Calculated properties

Task: estimate the MACE-MPA-0 (machine-learned potential) result for FeCo3Ni3 in R3m.
Answer: elastic constant C44 79.00 GPa, Poisson's ratio (Hill average) 0.295, longitudinal speed of sound in a polycrystal 5.997 km/s, transverse speed of sound in a polycrystal 3.233 km/s and elastic Debye temperature 481.5 K

Q: What does EAM (force field) give for tetragonal TiAg8 in I4/mmm, no. 139?
A: The elastic constant C44 is 47.31 GPa, the highest zone-centre vibration of the computed cell is 208.4 cm⁻¹, the Poisson's ratio (Hill average) is 0.356, the longitudinal speed of sound in a polycrystal is 3.714 km/s, the transverse speed of sound in a polycrystal is 1.756 km/s and the elastic Debye temperature is 227.8 K.

Q: What does MACE-MPA-0 (machine-learned potential) give for rhombohedral BaAgZn2 in R-3m, no. 166?
A: The elastic constant C44 is 10.78 GPa, the Poisson's ratio (Hill average) is 0.322, the longitudinal speed of sound in a polycrystal is 2.991 km/s, the transverse speed of sound in a polycrystal is 1.534 km/s and the elastic Debye temperature is 171.2 K.

Q: What does MACE-MPA-0 (machine-learned potential) give for tetragonal RuIrCuAl in P4mm, no. 99?
A: The elastic constant C44 is 124.8 GPa, the Poisson's ratio (Hill average) is 0.302, the longitudinal speed of sound in a polycrystal is 5.276 km/s, the transverse speed of sound in a polycrystal is 2.808 km/s and the elastic Debye temperature is 393.8 K.

Task: estimate the PET-MAD-S 1.6 (machine-learned potential) result for rhombohedral MgPb3S4 in R-3m, no. 166.
Answer: elastic constant C44 41.43 GPa, Poisson's ratio (Hill average) 0.291, longitudinal speed of sound in a polycrystal 3.881 km/s, transverse speed of sound in a polycrystal 2.107 km/s and elastic Debye temperature 241.2 K

Task: estimate the MACE-MPA-0 (machine-learned potential) result for Mg8Ga in I4/mmm.
Answer: elastic constant C44 21.56 GPa, Poisson's ratio (Hill average) 0.319, longitudinal speed of sound in a polycrystal 5.060 km/s, transverse speed of sound in a polycrystal 2.610 km/s and elastic Debye temperature 310.6 K

Q: What does PET-MAD-S 1.6 (machine-learned potential) give for rhombohedral CaCu3 in R-3m, no. 166?
A: The elastic constant C44 is 18.13 GPa, the Poisson's ratio (Hill average) is 0.290, the longitudinal speed of sound in a polycrystal is 4.471 km/s, the transverse speed of sound in a polycrystal is 2.430 km/s and the elastic Debye temperature is 308.4 K.

Task: estimate the MACE-MPA-0 (machine-learned potential) result for Sr2Au2PAs in P-6m2.
Answer: elastic constant C44 27.59 GPa, Poisson's ratio (Hill average) 0.262, longitudinal speed of sound in a polycrystal 3.586 km/s, transverse speed of sound in a polycrystal 2.036 km/s and elastic Debye temperature 232.5 K

Q: What does MACE-MPA-0+D3(BJ) (machine-learned potential) give for monoclinic Mg2TeCl2 in C2/m, no. 12?
A: The elastic constant C44 is 15.77 GPa, the Poisson's ratio (Hill average) is 0.223, the longitudinal speed of sound in a polycrystal is 3.765 km/s, the transverse speed of sound in a polycrystal is 2.249 km/s and the elastic Debye temperature is 257.6 K.

Task: estimate the PET-MAD-S 1.6 (machine-learned potential) result for tetragonal CaScSe2 in P4/nmm, no. 129.
Answer: elastic constant C44 24.92 GPa, Poisson's ratio (Hill average) 0.254, longitudinal speed of sound in a polycrystal 5.045 km/s, transverse speed of sound in a polycrystal 2.897 km/s and elastic Debye temperature 336.6 K

Task: estimate the HSE result for tetragonal CaMg8Rh4 in I4/mmm, no. 139.
Answer: elastic constant C44 21.70 GPa and Poisson's ratio (Hill average) 0.309

Q: What does PET-MAD-S 1.6 (machine-learned potential) give for tetragonal TaRuCu2 in I4/mmm, no. 139?
A: The elastic constant C44 is 114.5 GPa, the Poisson's ratio (Hill average) is 0.375, the longitudinal speed of sound in a polycrystal is 4.550 km/s, the transverse speed of sound in a polycrystal is 2.035 km/s and the elastic Debye temperature is 286.2 K.